DFT results

ScTi$_{3}$N$_{4}$ (Pm$\bar{3}$m, cubic) was studied in SevenNet-0 (machine-learned potential), where its TiN–ScN mixing energy (Fm$\bar{3}$m endmembers as reference) equals 14.82 meV/atom.